crystal, symmetry, system, method, remark, result
the aqueous cleavage of the Si-O bond of Si(OH)2F-OSiH3 (a cluster model of SiO2) by water, -, "4 further explicit waters, in pure water, associative path", ωB97M-V/SMD//B3LYP-D4, this method missed its lab check, "electronic energy change on forming the reactant complex from the isolated reactants -48.3 kJ mol⁻¹; electronic energy of the first transition state (Si-O bond formation) relative to the separated reactants -27.6 kJ mol⁻¹; electronic energy of the first intermediate (adduct) relative to the separated reactants -37.8 kJ mol⁻¹; relative electronic energy of TS2 (H transfer, separated reactants as zero) -21.7 kJ mol⁻¹; INT2 (adduct) electronic energy relative to infinitely separated reactants -23.0 kJ mol⁻¹; ΔE(TS3, H transfer) relative to isolated reactants -13.0 kJ mol⁻¹"
vitreous Ta2O5, -, "reaction Ta-O + CH3OH → Ta-OCH3 + H-O of one molecule with one Ta-O bond, 3-bond average, typical sites", rev-vdW-DF2 on r2SCAN+rVV10 geometries, the same calculation in r2SCAN+rVV10 missed its lab check on reaction energies; a learned potential made the glass; the search is unsure in glasses with a metal; at some sites the attacked bond doesn't fully break; at some sites it includes a lasting rearrangement of the glass, energy of the product minus that of the free molecule plus the empty glass 1.33 eV
"one Br atom on free-standing monolayer 1H-WSe2 with two Se vacancies, one in each face and as close as they can be", -, where it lands, r2SCAN+rVV10, -, "theoretical electronic bandgap at the Gamma point (periodic sheet, 79 atoms) 0.59 eV"
β-gallium oxide, C2/m, "manganese replacing gallium (Mn_Ga), Ga octahedral site, q=+1, 3 unpaired spins, no phonon scattering by free carriers, 1E20 cm-3, axes ordered b < c < a", HSE06 (partly with r2SCAN force constants) + T-matrix and Boltzmann transport, the same calculation in r2SCAN missed its lab check on dopants that give free carriers; the defect's scattering is probably a little low; leaves out scattering by the defect's spin or reorientation, "κph (∥ a, 300 K) 11.8 W/mK; phonon thermal conductivity in the b direction at 300 K 18.9 W/mK; κ_lat normal to the ab plane at 300 K 15.9 W/mK"
amorphous Ga-Zn oxide (Ga:Zn = 1:5), -, "O atom (bonded to 1 Ga and 3 Zn; 2.78 Å from the defect) (the higher in coupling of 2 such) at an O vacancy holding one H (charge -1; as H on metal; the missing O was bonded to 2 Ga and 1 Zn; nearest metals Ga at 1.6 Å, Zn at 2.0 Å, Ga at 2.9 Å, Zn at 3.0 Å and Zn at 3.3 Å)", r2SCAN meta-GGA, "such values missed their lab check; a learned potential made the glass; metals trap two of the electrons, and in HSE06 such forms are almost never as stable as charge +1", ¹⁷O C_Q 2.86 MHz; quadrupolar asymmetry 0.46
"layered hexagonal AlN alloyed with In and Y (4.17% and 4.17% of the cation sublattice, respectively), flat layers imposed", -, "zero external stress, random alloy modelled by one Al44In2Y2N48 SQS", r2SCAN+rVV10, not checked against measurements, total energy difference with respect to the wurtzite phase 239.1 meV per formula unit
"initially bare anatase TiO2(001), after adsorbing 1.6 HBr per nm²", -, 1.28 nm² cell, r2SCAN+rVV10, "a rebuilt layer, which a real surface needn't reach; the starting surface has a lower form", number of broken back bonds per cell 5
niobium nitride, P-6m2, "V_Nb–O complex, O coordination: 2 Nb + 4 N, incl. E_f(V_Nb) vs. elemental Nb, O source: H2O, H2 released", PBEsol on rescaled r2SCAN geometries, not checked against measurements, heat of solution without zero-point correction 5.65 eV; energy of dissolution (r2SCAN ZPVE included) 5.45 eV
"initially bare ZrN(100), after replacing 1.2 N per nm² by 3 F each", -, surface unit cell of 0.84 nm², rev-vdW-DF2//r2SCAN+rVV10, -, WF 3.88 eV; ΔWF vs. unmodified surface 1.16 eV
the reaction HCOOH* → COOH* + H* on Mo(321) precovered with 9.0 CO per nm², -, 1.11 nm² cell, harmonic transition-state theory on r2SCAN+rVV10//rev-vdW-DF2, "the same calculation in rev-vdW-DF2 missed its lab check on clean surfaces' barriers; the layer rearranges into a higher form than its reference, and a lower one may exist; the layer has a lower arrangement that the search missed; the search may have missed a lower arrangement of the layer", "log10 of the reverse rate constant in s⁻¹ at 300 °C, per site at unit coverages 5.1"
"amorphous multicomponent oxide with In, Ga and Zn cations in a mole ratio of 2:3:1", -, "O atom (bonded to 3 Ga at 1.85 to 1.95 Å), quenched structure 8, no defects", r2SCAN with semicore states, such values missed their lab check; a learned potential made the glass, ¹⁷O C_Q 6.38 MHz
cubic Y2O3, Ia-3, "Hf on Y's site next to interstitial O, charge -2, C1 symmetry", RPBE at r2SCAN's lattice, -, d(O–Hf) at the defect 2.080 Å
amorphous SiO2 film on amorphous InGaZnO4, -, In atom (bonded to 5 O at 1.96 to 2.47 Å; 5.2 Å from the defect's centre; 0.3 Å into the amorphous SiO2 from the interface) at an O vacancy with added N (charge +5; 0.9 Å into the amorphous InGaZnO4 from the interface) in a stack, PBEsol ΔSCF on HSE06 geometries, atoms' shifts narrowly missed their lab check; one small model of the interface; includes a wider rearrangement of the stack; an unsure alignment; atoms move off their sites; includes this model's interface dipole, "In 3d XPS peak shift toward higher binding energy from the average position inside the amorphous InGaZnO4 before the defect is introduced 1.24 eV; initial-state contribution to the In 3d core-level shift relative to the mean line position inside defect-free amorphous InGaZnO4 1.05 eV; ΔBE(In 3d), final-state component, w.r.t. avg. BE inside defect-free a-InGaZnO4 0.19 eV"
intermetallic ScAl, Pm-3m, "neutral scandium monovacancy (V_Sc), rich limits from the elemental reference phases or the onset of spontaneous vacancy formation, neglecting secondary compound phases", PBEsol on r2SCAN geometries, not checked against measurements, formation energy in the Sc-rich limit 1.28 eV; formation energy in the Al-rich limit 0.35 eV
bond-breaking step HCHO* → CH2* + oxygen adatom on rhodium (111) with a preadsorbed CH2CHCH2 density of 3.0 nm⁻², -, 1.01 nm² surface supercell, RPBE//rev-vdW-DF2, -, "barrier height from the adsorbed reactant to the transition state 1.16 eV; ETS − E(separately adsorbed products) 1.17 eV; ΔΔE_TS (covered − clean, each vs. gas phase) 0.35 eV"
amorphous Ga-Zn-O with Ga:Zn = 5:1, -, "O atom (bonded to 3 Ga; 3.64 Å from the defect) at an O vacancy (charge +2; the missing O was bonded to 3 Ga; nearest metals Ga at 1.9 Å, Ga at 2.6 Å, Ga at 2.8 Å, Ga at 3.0 Å and Ga at 3.0 Å)", r2SCAN meta-GGA, such values missed their lab check; a learned potential made the glass; includes a lasting rearrangement of the glass, ¹⁷O C_Q 5.92 MHz; quadrupolar asymmetry 0.21
wurtzite aluminum nitride, P63mc, "titanium-carbon pair (Ti_Al–C_N), charge -1, spin 1/2, about Cs symmetry, nucleus: N with 3 Al at 1.85 to 1.86 Å and 1 Ti at 2.10 Å, 2.1 Å from the atom with the most spin", HSE06 hybrid DFT, -, isotropic ¹⁴N hfcc -3.31 MHz; ¹⁴N anisotropic hyperfine constant b (A∥ = a + 2b) 1.43 MHz; ¹⁴N nuclear quadrupole coupling constant 0.37 MHz; η_EFG 0.66; local spin population from Voronoi analysis 0.037 electrons; spin-up minus spin-down s occupation in the atom's PAW sphere -0.001 electrons
Ti(N(CH3)2)2Cl2 adsorbed on Si-terminated C54-TiSi2(111) precovered with 17.6 Ti per nm², -, 1.36 nm² surface supercell, rev-vdW-DF2, the program warned about an electronic state; an adsorbed state may be short-lived; it may split as it lands, shortest bond between an Ti atom of the adsorbate and an Ti atom of the surface 2.71 Å; shortest N–Ti bond length between adsorbate and surface 2.10 Å; shortest C–Ti bond length between adsorbate and surface 2.50 Å; shortest H–Ti bond length between adsorbate and surface 2.06 Å; shortest Cl–Ti bond length between adsorbate and surface 2.48 Å; longest Ti-N bond length in the adsorbate 2.20 Å
4H-SiC, P63mc, "C on Si's site next to Mg on Si's site, 4H polytype, charge 0, spin 1, on the hexagonal site of Si and the quasi-cubic site of Si, about C1 symmetry, nucleus: C with 3 Si at 1.85 Å and 1 Mg at 2.17 Å, 3.15 Å from the atom with the most spin", PBEsol on HSE06 geometries, the ground state is unsure, isotropic ¹³C hyperfine coupling constant 11.5 MHz; ¹³C anisotropic hyperfine parameter b (A∥ = a + 2b) 15.1 MHz; local spin population from Voronoi analysis 0.325 electrons
"NF3 adsorbed on amine-functionalized monoclinic HfO2(001) with bridging NH2 and bridging OH at 3.8 and 3.8 per nm², respectively", -, 0.95 intact molecules per nm², rev-vdW-DF2//r2SCAN+rVV10, "not checked against measurements; the surface is metastable, as it has a lower form; at best metastable, as a reacted form is lower in r2SCAN+rVV10", Ead (negative values indicate attraction to the surface) -0.22 eV
hydroxyl-terminated α-Al2O3(0001) at a bridging OH coverage of 15.3 nm⁻², -, "C atom (in a molecule with no bond to the surface; bonded to 2 C and S) of intact adsorbed PhSH, coverage = 0.73/nm2", HSE06 ΔSCF on r2SCAN+rVV10 geometries, not checked against measurements, core-level C 1s binding-energy shift (relative to C bonded to 2 C and S in gaseous PhSH) -1.10 eV
"Si(110), with one H on each top Si atom", -, "etch step (*Si)(*SiH)2SiBr + HBr(g) → (*SiH)2SiBr2 + *SiH (HBr breaking the Si-Si back bond), 1.25 nm² cell", r2SCAN+rVV10, -, change in the slab's outward dipole per simulation cell on going from the unreacted surface to the saddle point -0.03 e Å; Hirshfeld partial charge on the reacting bromine in the transition state 0.19 e; Hirshfeld partial charge on the reacting hydrogen in the transition state 0.05 e; change in outward dipole moment per cell from the initial surface to the adsorbed products -0.12 e Å
isolated Ga adatom on the bare GaAs(110) surface, -, -, DFT (PBEsol), the same calculation in r2SCAN+rVV10 missed its lab check on barriers, "Ed (hopping, easiest direction) 0.234 eV; Ea for hopping along the second-fastest diffusion direction 0.532 eV"
MgO, Fm-3m, "Li on Mg's site next to Sc on Mg's site, charge 0, atom: O with 1 Sc at 2.06 Å, 4 Mg at 2.07 to 2.12 Å and 1 Li at 2.24 Å, 2.1 Å from the defect", r2SCAN ΔSCF, such values missed their lab check, O 1s binding energy shift with respect to the pristine bulk -0.03 eV; initial-state O 1s binding-energy shift with respect to the pristine crystal 0.21 eV; screening contribution to the O 1s binding-energy shift with respect to the pristine crystal -0.24 eV
diamond-cubic Ge, Fd-3m, "Nb on Ge's site, charge +1, Nb relaxed off the site, like an interstitial beside a vacancy, no free-carrier scattering", HSE06 (partly with r2SCAN force constants) + T-matrix and Boltzmann transport, "the same calculation in r2SCAN missed its lab check on dopants that give free carriers; rough, as it's largely extrapolated to long waves; rough, as its electronic state depends on the k-points; the force constants are rough", "κph (T = 300 K, n_def = 1 × 10²¹ cm⁻³) 12.9 W/mK"
Cl elimination from cyclo[C(CH3)(SiCl)CHCHCHCH]* to cyclo[C(CH3)(Si)CHCHCHCH]* + Cl* on HfSi(210) with Si termination (axes b < c < a), -, -, harmonic transition-state theory on optB88-vdW//rev-vdW-DF2, the same calculation in rev-vdW-DF2 missed its lab check on barriers, "log10 of the rate constant of the forward reaction in s⁻¹ at 200 °C 10.3; log10 of the rate constant of the forward reaction in s⁻¹ at 300 °C 10.7; log10 of the rate constant of the forward reaction in s⁻¹ at 400 °C 11.0; log10 of the reverse rate constant in s⁻¹ at 300 °C, per site at unit coverages 11.2"
decomposition of adsorbed IrCl(CO)3 to adsorbed IrCl(CO)2 and adsorbed CO on Ir(111) with 15.5 preadsorbed Zn atoms per nm², -, 1.03 nm² surface supercell, harmonic transition-state theory on rev-vdW-DF2, "this method missed its lab check on clean surfaces' barriers; the barrier may be too high, as the path starts above the reactants' lowest state; the path may rise further; only an estimate, as no saddle converged; may be too fast, as any rise to the separated fragments isn't counted; further bonds break past the saddle", "log10 γ at 300 °C, γ = reaction probability per gas-surface collision -4.7"
amorphous In-Ga-Zn oxide (In:Ga:Zn = 2:1:3), -, "O atom (bonded to 3 In and 1 Zn; 3.91 Å from the defect) at interstitial H (charge -1; as H on metal; nearest metals Zn at 1.6 Å, In at 1.9 Å, In at 3.1 Å, In at 3.3 Å and Zn at 3.5 Å)", r2SCAN meta-GGA, such values missed their lab check; a learned potential made the glass; usually not the lowest form at this charge, ¹⁷O C_Q 2.30 MHz; quadrupolar asymmetry 0.17
zincblende Zn0.67Mg0.33O with 4.17% Ce and 4.17% charge-compensating vacancies on the cation sublattice, -, "zero external stress, random alloy modelled by one Zn28Mg16Ce2O48 SQS", r2SCAN+rVV10, not checked against measurements, a-axis length 4.558 Å
gas-phase Zr(N(CH3)2)4 + N2H4 → Zr(N(CH3)2)3(NH2NH) + HN(CH3)2, -, -, transition-state theory with Eckart tunneling on ωB97M-V//ωB97X-D3(BJ), "this method missed its lab check on rates; overstated, as the saddle lies below the reactants", base-10 logarithm of the high-pressure-limit probability of reaction per collision at 100 °C -4.3; base-10 logarithm of the high-pressure-limit probability of reaction per collision at 200 °C -4.7; base-10 logarithm of the high-pressure-limit probability of reaction per collision at 300 °C -4.9; base-10 logarithm of the high-pressure-limit probability of reaction per collision at 400 °C -4.9
intermetallic IrAl, Pm-3m, "tantalum diffusion by exchange with a vacancy, on the Ir sublattice, in a pair with one Ir vacancy", RPBE on r2SCAN geometries, -, local magnetic moment on Ta in the transition state 0 μB
"Al(CH3)2 adsorbed on (110)-oriented, Al/Co-terminated CoAl after prior adsorption of 3.3 CH2CHCH2 per nm²", -, 0.91 nm² surface supercell, RPBE//rev-vdW-DF2, the same calculation in rev-vdW-DF2 missed its lab check on clean surfaces; an adsorbed state may be short-lived, adsorption energy difference from the bare surface (positive if weaker) 0.42 eV